Computed values

| Crystal | Symmetry | Functional | Result |
|---|---|---|---|
| Mn2Ni3AuIn2 | P-4m2 | DFT-r2SCAN | density 10.04 g/cm³; cohesive energy 3.77 eV/atom; states at Fermi level 0.419 per eV per atom |
| Ba4CoTi3O11 | P4/mmm | DFT-r2SCAN | net magnetic moment 0.00 μB per atom |